Calculated properties

Task: estimate the DFT (r2SCAN) result for CsCl-structured RhAl(110) with a thin TaN capping layer made by melt-quenching (layer with 44 atoms nm⁻², mean of 2 structures, cell cross-section 100 Å²) (remark: a learned potential made the layer).
Answer: mean Al–N bond distance across the interface between added atoms and substrate 2.11 angstrom, mean Al–Ta bond distance across the interface between added atoms and substrate 3.01 angstrom and mean Rh–Ta bond distance across the interface between added atoms and substrate 2.81 angstrom